First-principles data

MnV4W (F-43m, #216) was studied in DFT (r2SCAN), where its net magnetic moment μ equals 0.3 μB per atom.
SrMnIrAs2 (F222, #22) was studied in DFT (PBEsol), where its net magnetic moment μ equals 0.0 μB per atom.